First-principles data

We ran DFT (PBEsol) on Zr6FeBi2 [No. 189] and found that its atomic volume is 21.4 Å3/atom.

We ran hybrid DFT (HSE06) on Ti8O13 [No. 2] and found that its atomic volume is 10.9 Å3/atom.